cubic Pa3Rh3Sb4 (space group I-43d), point defect Sn_Sb by r2SCAN with HSE06 band edges => E(−1/0) - E_VBM 0.01 eV, E_CBM - E(−1/0) 0.90 eV
Mn0.233Sc0.767Ni (space group Pm-3m), random solid solution by DFT-r2SCAN => average Mn–Ni bond length 2.63 Å, average Sc–Ni bond length 2.70 Å
tetragonal ZnSb2O4 (space group P4_2/mbc), point defect Li_Zn by r2SCAN with HSE06 band edges (remark: further charges may be stable) => E(−1/0) - E_VBM 0.71 eV, E_CBM - E(−1/0) 2.92 eV
anti-Ruddlesden–Popper Ca4Bi2O, point defect La_Ca, Wyck. 4e, frac. coords 0 0 0.16, defect's lowest-energy growth limit by r2SCAN+rVV10 with HSE06 band edges => defect formation enthalpy with the Fermi energy at midgap -0.10 eV
AgCuZnSnTe4 (space group I-4), (001) surface, ending in half a plane of Te over ZnSn by r2SCAN+rVV10 => work function φ 4.80 eV
rhombohedral Sn3TeSe8 (space group R-3m), point defect Sn_i, defect formation energy minimized over growth conditions by r2SCAN+rVV10 with HSE06 band edges (remark: further charges may be stable) => defect formation enthalpy with the Fermi energy at midgap 0.89 eV
rhombohedral ordered BaGa0.5Al0.5 (space group R3m) by r2SCAN+rVV10 => formation energy -0.38 eV per atom
Cd4BeSe5 (space group I-4), interstitial Se by DFT-HSE06 => E(+1/+2) - E_VBM 0.33 eV, E_CBM - E(+1/+2) 1.64 eV, E(0/+1) - E_VBM 0.47 eV, E_CBM - E(0/+1) 1.50 eV
monoclinic MgSc5N6 (space group C2/m), (131) slab, top layer MgSc5N6, then MgSc5N6 by DFT-r2SCAN => surface energy σ 1.31 J/m^2
HfO2 (space group Pca21), Al on Hf's site next to Ti on Hf's site by DFT-HSE06 => M_tot (q = 0) 1 μB, M_tot (q = -1) 0 μB, M_tot (q = -2) 1 μB, M_tot (q = -3) 2 μB
rhombohedral BaAg6F12 (space group R-3m), (01-12) slab, top layer 2 F (out of AgF2), then Ag (out of AgF2) and 2 F, from the bulk band edges by DFT-r2SCAN => CBM depth below vacuum 6.48 eV
Ba2La2ZnW2O12 (space group R-3), (0001) surface, ending in Ba over 3 O, from the bulk band edges by DFT-HSE06 => CBM depth below vacuum 0.62 eV
cubic Cr3Co (space group Pm-3n), (111) slab, top layer Co, then 3 Cr by DFT-r2SCAN => work function φ 4.16 eV
hexagonal LuAuSi (space group P-6m2), (0001) slab, top layer half a plane of Lu, then Au by DFT-r2SCAN => mean of the two principal surface stresses (tension positive) 0.7 N/m
Gd2Zr2O7 (space group Fd-3m) by DFT-r2SCAN => V/N 13.4 Å^3/atom
Ag2HgSiS4 (space group Pmn21), S on Si's site, in the growth that favours it most by r2SCAN with HSE06 band edges => formation energy in the +2 charge state with the Fermi level at the valence band maximum 1.05 eV, formation energy in the +1 charge state with the Fermi level at the valence band maximum 1.38 eV, formation energy in the 0 charge state with the Fermi level at the valence band maximum 2.04 eV, formation energy in the -2 charge state with the Fermi level at the valence band maximum 3.67 eV
Y6Ag5Au (space group Cmmm), (100) surface, ending in Y6Ag5Au over Y6Ag5Au by DFT-r2SCAN => mean of the two principal surface stresses (tension positive) 1.0 N/m
PdGe2Te4 (space group R-3m) by r2SCAN+rVV10 => Pd–Te nearest-neighbor distance 2.72 Å, Ge–Te nearest-neighbor distance 2.76 Å
beta-Ga2O3 (space group C2/m), point defect Cu_Ga, crystallographic site 4i, (x, y, z) = (0.34, 0, 0.19) by DFT-HSE06 (remark: further charges may be stable) => emission linewidth at 300 K for electron capture by the 0 charge state 0.65 eV
rhombohedral Hf4TaC5 (space group R-3m), (0001) slab, top layer C, then Ta by DFT-r2SCAN => work function φ 7.02 eV
cubic ZnBe3Se4 (space group P-43m), point defect Li_Be by r2SCAN with HSE06 band edges => E(−1/0) - E_VBM 0.19 eV, E_CBM - E(−1/0) 3.37 eV
Ag2Pd(SO4)2 (space group P-1), (011) surface, ending in Ag over O by DFT-r2SCAN => mean of the two principal surface stresses (tension positive) -0.4 N/m
cubic Li2MgIr (space group P-43m), (100) slab, top layer Li3Mg, then 2 Li and, on the other side, top layer 2 Li, then 2 Ir by DFT-r2SCAN => avg. surface energy γs 1.12 J/m^2, mean direction-averaged surface stress (tensile positive) 1.1 N/m
La2NBr2F (space group Ibam), interstitial H by DFT-HSE06 => E(−1/+1) - E_VBM 2.86 eV, E_CBM - E(−1/+1) 0.91 eV
GeO2, S migration by the vacancy mechanism, α-quartz, on O's site, paired with a vacancy of O, charge 0 by DFT-r2SCAN (remark: The program warned of excitonic_instability at the lowest form or on the highest hop, so an electronic state may not be the lowest; At the highest saddle the closed shell isn't the lowest electronic state; this method missed its lab check) => migration energy barrier in the [0 0 1] direction 3.33 eV
tetragonal Al2GeS (space group I-42d), (110) slab, top layer Al2GeS, then Al2GeS by DFT-r2SCAN => Al surface-atom displacement along the outward normal, referenced to the slab center -0.48 Å, S surface-atom displacement along the outward normal, referenced to the slab center -0.05 Å, Ge surface-atom displacement along the outward normal, referenced to the slab center 0.47 Å
tetragonal Sr2CoOsO6, (101) slab, top layer half a plane of Co, then O by DFT-r2SCAN => surface energy σ 1.12 J/m^2
monoclinic CaMoO3 (space group P2_1/c), (010) slab, top layer 2 O, then O, from the bulk band edges by r2SCAN+U => valence band maximum below the vacuum level 4.06 eV
monoclinic Ca3LaIr (space group C2/m), (110) slab, top layer 2 Ca, then Ir by DFT-r2SCAN => mean of the two principal surface stresses (tension positive) 0.7 N/m
triclinic CoSb2S2O4F12 (space group P-1), (010) slab, top layer F, then F and S, from the bulk band edges by DFT-HSE06 => valence band maximum below the vacuum level 8.87 eV
monoclinic CsHSO4 (space group P2_1/c), (010) slab, top layer H, then half a plane of O, O and CsS by DFT-r2SCAN => occupied surface-state energy relative to the VBM 0.18 eV, mean of the two principal surface stresses (tension positive) 0.2 N/m
monoclinic Y2O3 (space group C2/m), point defect Vac_O, crystallographic site 4i, (x, y, z) = (0.03, 0, 0.66) by DD-RSH-CAM (remark: further charges may be stable) => E(+1/+2) - E_VBM 4.65 eV, E_CBM - E(+1/+2) 2.28 eV, E(0/+1) - E_VBM 5.13 eV, E_CBM - E(0/+1) 1.79 eV, E(−1/0) - E_VBM 6.10 eV, E_CBM - E(−1/0) 0.82 eV